DFT results

r²SCAN ΔSCF gives Ir on Ga's site in zinc-blende GaAs [F-43m] (charge +2, atom: As with 1 Ir at 2.37 Å and 3 Ga at 2.52 Å, 2.4 Å from the defect) (remark: such values missed their lab check; one k-point can split like atoms by about 0.3 eV) an initial-state term of ΔE_B(As 3d) (defective minus perfect crystal) of 0.96 eV. r²SCAN ΔSCF predicts that a Li-on-Ga substitution paired with an As-on-N substitution in wurtzite gallium mononitride (charge 0, atom: As with 3 Ga at 2.34 to 2.35 Å, 1 Li at 2.39 Å and 3 N at 2.82 to 2.89 Å, part of the defect) (remark: such values missed their lab check; HSE06 may give another structure) has an initial-state As 3d binding-energy shift with respect to the As_Ga defect with charge +2 of -3.72 eV.